DFT results

Task: estimate the PET-OMAD-S (machine-learned potential) result for SnTiZr2S6Se2 (Cm) (remark: doubtful: it includes the strain energy of another functional's geometry).
Answer: mixing energy relative to ZrTiS3Se and ZrSnS3Se in the P3m1 structure 19.98 meV atom⁻¹